Computed values

Crystal, System, Theory, Remark, Result
O-modified Ru(0001) (1.3 O nm⁻² added to the bare surface), "recoil ejection of O from the surface, kick along the outward normal to the O atom, which has 3 O-Ru bonds to the surface and is outermost, 0.76 nm² cell at 0 K", r2SCAN, this method missed its lab check on differences between elements' cohesive energies, energy required to fully detach neutral O without re-optimisation of any atomic positions 6.18 eV
H-terminated Si(100)-(2×1) (initially one H per dimer atom) with 1.7 H atoms per nm² replaced by Br, "recoil ejection of SiBr from the surface, kick along the outward normal to the group SiBr as a whole, which has 3 Si-Si bonds to the surface and whose Si lies 2.08 Å below the highest atom, 1.18 nm² cell at 0 K", r2SCAN+rVV10 on r2SCAN geometries, the same calculation in r2SCAN missed its lab check on differences between elements' cohesive energies, unrelaxed removal energy of neutral SiBr (all atoms fixed) 6.65 eV
initially bare amorphous InGaZnO4 surface modified by 7.7 added HF per nm², "recoil ejection of InF from the surface, kick along the outward normal to the group InF as a whole, which has 3 In-O and 2 In-F bonds to the surface and whose In lies 1.80 Å below the highest atom, 1.16 nm² cell at 0 K", PBEsol on r2SCAN geometries, not checked against measurements; a learned potential made the glass, unrelaxed removal energy of neutral InF (all atoms fixed) 8.83 eV
"fluorinated rutile SnO2(110), with 4.7 terminal F and 4.7 bridging F per nm²", "recoil ejection of O from the surface, kick along the outward normal to the O atom, which has 3 O-Sn bonds to the surface and lies 2.02 Å below the highest atom, 1.29 nm² cell at 0 K", r2SCAN, not checked against measurements, energy required to fully detach neutral O without re-optimisation of any atomic positions 7.19 eV
surface obtained by adding 1.6 HF units per nm² to clean Ge(100) with p(2×2) dimer buckling, "recoil ejection of H from the surface, kick along the outward normal to the H atom, which has 1 H-Ge bond to the surface and lies 0.15 Å below the highest atom, 1.28 nm² cell at 0 K", r2SCAN, this method missed its lab check on differences between elements' cohesive energies, energy required to fully detach neutral H without re-optimisation of any atomic positions 3.14 eV
F-modified Al(100) (25.1 F nm⁻² added to the bare surface), "recoil ejection of F from the surface, kick along the outward normal to the F atom, which has 2 F-Al bonds to the surface and is outermost, 1.27 nm² cell at 0 K", r2SCAN, this method missed its lab check on differences between elements' cohesive energies, energy required to fully detach neutral F without re-optimisation of any atomic positions 7.92 eV
"Si0.5Ge0.5(100)-(2×1) fully H-terminated on the dimers, with 4.9 F per nm² on former H sites", "recoil ejection of F from the surface, kick along the outward normal to the F atom, which has 1 F-Si bond to the surface and is outermost, 1.22 nm² cell at 0 K", r2SCAN, not checked against measurements, energy required to fully detach neutral F without re-optimisation of any atomic positions 6.71 eV
"Mo(110) covered by a half-monolayer O adlayer in threefold hollows, (2×1) periodicity", "recoil ejection of Mo from the surface, kick along the outward normal to the Mo atom, which has 10 Mo-Mo and 2 Mo-O bonds to the surface and lies 1.12 Å below the highest atom, 1.12 nm² cell at 0 K", r2SCAN+rVV10 on r2SCAN geometries, the same calculation in r2SCAN missed its lab check on differences between elements' cohesive energies, energy required to fully detach neutral Mo without re-optimisation of any atomic positions 9.51 eV
rearranged form of bare monoclinic ZrO2(001), "recoil ejection of O from the surface, kick along the outward normal to the O atom, which has 2 O-Zr bonds to the surface and is outermost, 1.07 nm² cell at 0 K", HSE06 on r2SCAN geometries, not checked against measurements, energy required to fully detach neutral O without re-optimisation of any atomic positions 9.13 eV
"monolayer of MoS2, then modified (S replaced by 2 O: 2.9 per nm²)", "recoil ejection of S from the surface, kick along the outward normal to the S atom, which has 4 S-Mo bonds to the surface and lies 2.17 Å below the highest atom, 1.40 nm² cell at 0 K", HSE06 on r2SCAN geometries, not checked against measurements, energy required to fully detach neutral S without re-optimisation of any atomic positions 5.76 eV
"non-crystalline HfO2 bearing 6.7 OH nm⁻², then with Cl in place of OH at 5.0 nm⁻²", "recoil ejection of Cl from the surface, kick along the outward normal to the Cl atom, which has 3 Cl-Hf bonds to the surface and lies 2.01 Å below the highest atom, 1.19 nm² cell at 0 K", PBEsol on r2SCAN geometries, not checked against measurements; a learned potential made the glass, energy required to fully detach neutral Cl without re-optimisation of any atomic positions 5.76 eV
"amorphous Si2N2O with 1.7 NH2, 3.4 OH and 3.4 NH per nm²", "recoil ejection of O from the surface, kick along the outward normal to the O atom, which has 2 O-Si bonds to the surface and lies 2.79 Å below the highest atom, 1.18 nm² cell at 0 K", r2SCAN+rVV10 on r2SCAN geometries, not checked against measurements; a learned potential made the glass, energy required to fully detach neutral O without re-optimisation of any atomic positions 9.60 eV
HCl-modified (3.6 nm⁻²) reconstructed a-Al2O3 surface with OH, "recoil ejection of AlCl(OH2) from the surface, kick along the outward normal to the group AlCl(OH2) as a whole, which has 3 Al-O bonds to the surface and whose Al lies 1.47 Å below the highest atom, 1.11 nm² cell at 0 K", RPBE on r2SCAN geometries, not checked against measurements; a learned potential made the glass, unrelaxed removal energy of neutral AlCl(OH2) (all atoms fixed) 10.00 eV
4H-SiC(0001) with each top-layer Si atom saturated by one H, "recoil ejection of SiH from the surface, kick along the outward normal to the group SiH as a whole, which has 3 Si-C bonds to the surface and whose Si lies 1.49 Å below the highest atom, 0.98 nm² cell at 0 K", RPBE on r2SCAN geometries, not checked against measurements, unrelaxed removal energy of neutral SiH (all atoms fixed) 9.41 eV
"trigonal α-quartz SiO2 (0001), bare and siloxane-reconstructed, then loaded with HF at 4.9 per square nanometre", "recoil ejection of Si(OH)2 from the surface, kick along the outward normal to the group Si(OH)2 as a whole, which has 2 Si-O bonds to the surface and whose Si lies 1.32 Å below the highest atom, 1.44 nm² cell at 0 K", HSE06 on r2SCAN geometries, not checked against measurements, unrelaxed removal energy of neutral Si(OH)2 (all atoms fixed) 11.23 eV
H-modified Cu(111) (1.5 H nm⁻² added to the bare surface), "recoil ejection of H from the surface, kick along the outward normal to the H atom, which has 3 H-Cu bonds to the surface and is outermost, 0.66 nm² cell at 0 K", RPBE on r2SCAN geometries, the same calculation in r2SCAN missed its lab check on differences between elements' cohesive energies, energy required to fully detach neutral H without re-optimisation of any atomic positions 2.31 eV
"O-substituted TiN(100) (11.2 O per nm² on N sites), initially bare", "recoil ejection of Ti from the surface, kick along the outward normal to the Ti atom, which has 5 Ti-O bonds to the surface and lies 0.88 Å below the highest atom, 0.71 nm² cell at 0 K", r2SCAN+rVV10 on r2SCAN geometries, not checked against measurements; the free atom's calculated spin isn't the real one's, energy required to fully detach neutral Ti without re-optimisation of any atomic positions 6.34 eV
"rearranged form of fluorinated β-Ga2O3(010), with terminal F and bridging F", "recoil ejection of O from the surface, kick 50° from the outward normal at a random open azimuth to the O atom, which has 3 O-Ga bonds to the surface and lies 1.75 Å below the highest atom, 1.37 nm² cell at 0 K", PBEsol on r2SCAN geometries, not checked against measurements, energy required to fully detach neutral O without re-optimisation of any atomic positions 8.09 eV
(0001) face of graphite, "recoil ejection of C from the surface, kick along the outward normal to the C atom, which has 3 C-C bonds to the surface and is outermost, 1.30 nm² cell at 0 K", PBEsol on r2SCAN geometries, the same calculation in r2SCAN missed its lab check on differences between elements' cohesive energies, energy required to fully detach neutral C without re-optimisation of any atomic positions 16.58 eV
"rearranged form of fluorinated wurtzite ZnO(10-10), with F", "recoil ejection of O from the surface, kick along the outward normal to the O atom, which has 3 O-Zn bonds to the surface and lies 1.73 Å below the highest atom, 1.34 nm² cell at 0 K", r2SCAN, not checked against measurements, energy required to fully detach neutral O without re-optimisation of any atomic positions 6.69 eV
bare VN(100), "recoil ejection of N from the surface, kick along the outward normal to the N atom, which has 5 N-V bonds to the surface and lies 0.09 Å below the highest atom, 0.67 nm² cell at 0 K", r2SCAN+rVV10 on r2SCAN geometries, not checked against measurements; r2SCAN probably overstates the slab's magnetism, energy required to fully detach neutral N without re-optimisation of any atomic positions 7.32 eV
AlN(0001) with three F for every four top Al atoms, "recoil ejection of AlF from the surface, kick along the outward normal to the group AlF as a whole, which has 3 Al-N bonds to the surface and whose Al lies 1.67 Å below the highest atom, 1.00 nm² cell at 0 K", HSE06 on r2SCAN geometries, not checked against measurements, unrelaxed removal energy of neutral AlF (all atoms fixed) 9.42 eV
O-modified W(110) (4.7 O nm⁻² added to the bare surface), "recoil ejection of WO from the surface, kick along the outward normal to the group WO as a whole with ligands that it shared with its neighbours, which has 10 W-W, 1 W-O and 2 O-W bonds to the surface and whose W lies 1.15 Å below the highest atom, 0.85 nm² cell at 0 K", r2SCAN, this method missed its lab check on differences between elements' cohesive energies, unrelaxed removal energy of neutral WO (all atoms fixed) 13.37 eV